Computed values

* BaGeF₆ [R3̄m, #166], under biaxial strain of +0.8% in the (0001) plane: WC (remark: without LO-TO splitting) highest Γ-point phonon frequency 574 cm-1